{"formula": "clean Cu(111) compared with amorphous HfO2 with an OH density of 6.7 nm⁻²", "case": "initial uptake of tetrakis(tert-butoxo)hafnium after the inhibitor bis(dimethylamino)dimethylsilane (100 Pa; a layer with a one-molecule gap in each cell wherever it stays), 10 Pa precursor partial pressure", "xc": "transition-state theory on r2SCAN+rVV10 (no better than guessing on published processes)", "remark": "this method missed its lab check on sticking probabilities; first steps on ideal surfaces, not a film's selectivity; one patch of a glass that a learned potential made; the limits are for a further step that takes 1 s or no time; this approach missed its lab check on selectivity; uptake on HfO2 is rough", "lower bound on log10 of the ratio of uptake rates, Cu(111) to HfO2, at 350 °C": -1.2, "upper limit of the common logarithm of the uptake rate on Cu(111) divided by that on HfO2, 350 °C": 2.5}